Simulation summary

At the SevenNet-l3i5 (machine-learned potential) level, CaLaPd [Cmcm] shows a mean atomic volume of 31.2 Å3/atom.
According to WC, HfCu [Pmma] (using the HfPd cell parameters) has a density of states within about 0.2 eV of the Fermi energy of 1.248 states/eV per atom and a mean magnitude of the group velocity on the Fermi surface of 2.331 10⁵ m/s.